| Crystal | Case | Method | Remark | Ti 2p3/2 chemical shift referenced to the substrate's own Ti 2p3/2 line [eV] |
|---|---|---|---|---|
| TiN(111), with a full layer of O in the places of the next N, and H on one O in three | surface Ti atom (bonded to 2 O and 3 N, and to O of the adsorbate; 1.1 Å below the adsorbate-free surface's top heavy atom; one of 2 alike) beside adsorbed atomic O, coverage 1.08 per nm² | PBEsol ΔSCF on r²SCAN+rVV10 geometries | its lab check passed, but had no case like this; an idealized termination; a bond of the surface opens | 0.36 |